Calculated properties

Q: What does DD-RSH-CAM give for interstitial Li in trigonal Te [P3121]?
A: The distance from the Li atom to its nearest neighbour, Te (charge +1) is 2.79 Å.

Q: What does HSE06 hybrid DFT give for Li on Ge's site in alpha-GeTe [R3m]?
A: The distance from the Li atom to its nearest neighbour, Te (charge -1) is 2.83 Å and the displacement of the Li atom from the lattice site (charge -1) is 0.04 Å.